Calculated properties

α-cristobalite SiO2(101) with 4.9 Si-CH3 per nm², etch step (*O)3Si(CH3) + HF(g) → (*O)3SiF + CH4(g) (HF replacing CH3), in-plane supercell area: 1.63 nm2 by HSE06-D3(BJ)//r²SCAN+rVV10 (remark: not checked against measurements) -> binding energy of the reactant on the surface before reaction (negative if bound) -0.42 eV, ΔEr from isolated reactants to desorbed products -1.52 eV, energy of reaction from the isolated reactants to the adsorbed products, without desorption -1.60 eV, reaction energy of the product desorption step 0.08 eV
otherwise H-covered Si(001)-2×1, reaction B2H6(g) → BH3* + BH3(g) (dissociative adsorption; one BH3 stays on the Si atom) at the two atoms of one dimer (bare Si and bare As), 2.36 nm² cell by RPBE//r²SCAN+rVV10 (remark: not checked against measurements) -> pre-reaction adsorption energy, negative when bound 0.11 eV, reaction energy after desorption of the gaseous product, relative to the separated reactants 1.27 eV
clean (0001) face of AlN in the (2×2) aluminum-adatom phase, reaction H2(g) → H* + H* (dissociative adsorption; H goes to the Al rest atom and H to the Al adatom) at an adatom and the nearest rest atom (bare Al and bare Al), computational cell spanning 1.00 nm^2 by r²SCAN+rVV10 (remark: not checked against measurements) -> reactant Ead (negative for exothermic adsorption) -0.31 eV, relative energy of the product (non-interacting reactants taken as zero) -1.49 eV
otherwise H-covered Si(110), reaction GeH3C4H9(g) → GeH2C4H9* + H* (dissociative adsorption) at two bonded surface atoms (bare Si and bare Si), 1.25 nm² cell by HSE06-D3(BJ)//r²SCAN+rVV10 (remark: not checked against measurements) -> pre-reaction adsorption energy, negative when bound -0.81 eV, reaction energy at the most stable site found, from separated reactants to product -2.81 eV
bare Cu(111), etch step CH3F(g) → CH3 (on 3 Cu) + F (on 3 Cu) (CH3F breaking its C-F bond), 0.88 nm² cell by RPBE//r²SCAN+rVV10 (remark: not checked against measurements) -> binding energy of the reactant on the surface before reaction (negative if bound) 0.21 eV, energy change from the separated reactants to the product 0.35 eV
Si0.5Ge0.5(100)-(2×1), with one H on each dimer atom, reaction Si-H* + SiH(NMe2)3 → Si-SiH(NMe2)2* + HNMe2 (ligand exchange on a hydrogen-ended surface), 1.22 nm² cell by HSE06-D3(BJ)//r²SCAN+rVV10 (remark: not checked against measurements; one random arrangement of the alloy) -> pre-reaction adsorption energy, negative when bound -0.71 eV, reaction energy after desorption of the gaseous product, relative to the separated reactants -0.15 eV, energy of reaction from isolated reactants to adsorbed products, before any product desorbs 0.04 eV
β-Si3N4(0001) surface with 6.0 NH2/nm² and 6.0 NH/nm², reaction N-H* + Ti(NMe2)4 → N-Ti(NMe2)3* + HNMe2 (first ligand exchange), 1.50 nm² simulation cell by r²SCAN+rVV10 (remark: not checked against measurements) -> pre-reaction adsorption energy, negative when bound -0.87 eV, reaction energy after desorption of the gaseous product, relative to the separated reactants -0.29 eV, overall reaction energy at the best site found, separated reactants to separated products -0.36 eV, energy of reaction from isolated reactants to adsorbed products, before any product desorbs -0.13 eV
hydroxylated α-Al2O3(0001), with 15.3 bridging OH per nm², reaction O-H* + BCl3 → O-BCl2* + HCl (first ligand exchange), 1.37 nm² cell by RPBE//r²SCAN+rVV10 (remark: not checked against measurements) -> pre-reaction adsorption energy, negative when bound -0.32 eV
otherwise H-covered 4H-SiC(0001) with bilayer steps, reaction C3H8(g) → CH(CH3)2* + H* (dissociative adsorption; CH(CH3)2 goes to the Si atom and H to the C atom) at an atom of a step's edge and the lower terrace's nearest (bare C and bare Si), 2.62 nm² cell by r²SCAN+rVV10 (remark: not checked against measurements) -> pre-reaction adsorption energy, negative when bound -0.31 eV, energy change on going from the separated reactants to the product -2.27 eV
hydroxylated monoclinic HfO2(-111), with 2.3 terminal OH and 2.3 bridging OH per nm², reaction O-H* + Hf(NMe2)4 → O-Hf(NMe2)3* + HNMe2 (first ligand exchange), 1.31 nm² cell by RPBE//r²SCAN+rVV10 (remark: not checked against measurements) -> pre-reaction adsorption energy, negative when bound 0.91 eV, reaction energy after desorption of the gaseous product, relative to the separated reactants -0.87 eV, energy of reaction from isolated reactants to adsorbed products, before any product desorbs 0.50 eV
bare bixbyite In2O3(111), reaction HfCl4 → HfCl3* + Cl* (dissociative adsorption), 1.78 nm² simulation cell by rev-vdW-DF2//r²SCAN+rVV10 (remark: not checked against measurements; other bonds change too) -> pre-reaction adsorption energy, negative when bound -2.17 eV, energy change on going from the separated reactants to the product -2.26 eV
H-terminated Ge(111), reaction Si3H8(g) + H* → Si2H5* + SiH4(g) (exchange with a surface group; the molecule's Si atom gives one of its own H atoms to the leaving group, and takes the surface's) at a surface Ge atom, 1.25 nm² simulation cell by HSE06-D3(BJ)//r²SCAN+rVV10 (remark: not checked against measurements) -> pre-reaction adsorption energy, negative when bound -0.50 eV, reaction energy after desorption of the gaseous product, relative to the separated reactants -0.65 eV, energy of reaction from isolated reactants to adsorbed products, before any product desorbs -0.92 eV, E_des (product) 0.27 eV
β-Ga2O3(010) slab with a fluorinated surface holding 11.6 F per nm², ligand transfer F* + BCl3 → Cl* + BFCl2, which hands Cl to a top Ga atom (originally bonded to 3 F and 2 O; already with 1 Cl in place of as many F), in-plane supercell area: 1.37 nm2 by r²SCAN+rVV10 (remark: not checked against measurements; the surface is metastable, as it has a lower form) -> binding energy of the reactant on the surface before reaction (negative if bound) -1.31 eV
Si0.75Ge0.25 (001) surface, 2×1 reconstruction, no adsorbates, reaction SiH2Cl2(g) → SiHCl2* + H* (dissociative adsorption) at the two atoms of one dimer (bare Si and bare Si), 2.41 nm² simulation cell by r²SCAN+rVV10 (remark: not checked against measurements; one random arrangement of the alloy) -> pre-reaction adsorption energy, negative when bound -0.44 eV, energy change on going from the separated reactants to the product -2.35 eV
bare a-InGaZnO4, etch step CF4(g) → CF3 (on 1 O) + F (on 1 Ga and 1 Zn) (CF4 breaking its C-F bond), lateral cell size: 1.16 nm² by rev-vdW-DF2//r²SCAN+rVV10 (remark: not checked against measurements; one patch of a glass that a learned potential made) -> initial-state adsorption energy Ead (negative for binding) -0.27 eV, E_rxn (product minus isolated reactants) -1.41 eV
TiN(111), with a full layer of NH in the places of the next N, etch step *Ti + *NH2 + HF(g) → *Ti-F + NH3(g) (HF turning NH2 into NH3; once the site has reacted with 1 HF), in-plane supercell area: 0.93 nm2 by r²SCAN+rVV10 (remark: not checked against measurements) -> binding energy of the reactant on the surface before reaction (negative if bound) -0.54 eV, ΔEr from isolated reactants to desorbed products 0.45 eV, lowest reaction energy found among the sites, separated reactants to separated products -1.41 eV, energy of reaction from the isolated reactants to the adsorbed products, without desorption -0.62 eV